Computed values

Formula	Case	Theory	Remark	D_0 [eV]
the gas-phase dissociation CoCl3 → CoCl2 + Cl	-	ωB97M-V//ωB97X-D3(BJ)	not checked against measurements	1.61
gas-phase dissociation TaCl4(OtBu) → TaCl3(OtBu) + Cl	-	ωB97M-V//ωB97X-D3(BJ)	not checked against measurements	3.86
gas-phase dissociation B(OEt)2 → B(OEt) + OEt	-	PBE0-D3(BJ)//ωB97X-D3(BJ)	not checked against measurements; a structure keeps a stray imaginary mode	3.67
splitting of a free TaCl(OH) molecule into neutral Ta(OH) and Cl fragments	-	PBE0-D3(BJ)//ωB97X-D3(BJ)	not checked against measurements; a ground state's spin is unsure	5.33
gas-phase dissociation GaF3(NHMe2) → GaF2(NHMe2) + F	-	B2GP-PLYP-D3(BJ)//ωB97X-D3(BJ)	not checked against measurements	5.73
the gas-phase dissociation WO2Me2 → WO2Me + CH3	-	B2GP-PLYP-D3(BJ)//ωB97X-D3(BJ)	not checked against measurements	3.56
splitting of a free NiCl2(AsH3) molecule into neutral NiCl(AsH3) and Cl fragments	-	PBE0-D3(BJ)//ωB97X-D3(BJ)	not checked against measurements	3.08
gas-phase dissociation HfCl3(NHMe) → HfCl2(NHMe) + Cl	-	PBE0-D3(BJ)//ωB97X-D3(BJ)	not checked against measurements	5.24
gas-phase dissociation Al(nBu)Cl2 → AlCl2 + nBu	-	CCSD(T)//ωB97X-D3(BJ)	not checked against measurements	3.44
the gas-phase dissociation SiCl3(OtBu) → SiCl3 + OtBu	-	r2SCAN-D4//ωB97X-D3(BJ)	not checked against measurements	4.75
the gas-phase dissociation iPr-fmd → (CH3)2CHNCNCH(CH3)2 + H	parent molecule: the neutral radical of the N,N'-diisopropylformamidinato ligand	ωB97M-V//ωB97X-D3(BJ)	not checked against measurements	1.45
gas-phase dissociation Hf(EtCp)(NMe2)2 → Hf(EtCp)(NMe2) + NMe2	-	B2GP-PLYP-D3(BJ)//ωB97X-D3(BJ)	not checked against measurements	4.12
gas-phase dissociation GeMe(CF3) → Ge(CF3) + CH3	-	B2GP-PLYP-D3(BJ)//ωB97X-D3(BJ)	not checked against measurements	2.79
splitting of a free SiFClBr molecule into neutral SiClBr and F fragments	-	CCSD(T)//ωB97X-D3(BJ)	not checked against measurements	4.63
the gas-phase dissociation C2F6 → C2F5 + F	parent molecule: hexafluoroethane	ωB97M-V//ωB97X-D3(BJ)	not checked against measurements	5.38
gas-phase dissociation i-C3F7OCH3 → i-C3F7 + OCH3	parent molecule: heptafluoroisopropyl methyl ether	PBE0-D3(BJ)//ωB97X-D3(BJ)	not checked against measurements	3.62